Simulation summary

DFT (PBEsol) predicts that Pb3ZrTi2O9 [P4/mmm] has an E_form of -2.43 eV/atom.
DFT (LDA) gives 1T-hafnium diselenide a B0 of 40 GPa.